Calculated properties

formula, space group, functional, remark, directionally averaged hole effective mass (harmonic mean) [m₀]
triclinic CoSb2O3Br2, No. 2, rVV10, not the ground state; doubtful, 3.241